DD-r2SCANH run on P4O3S6 [P21/m, monoclinic] finished: calculated band gap = 5.2 eV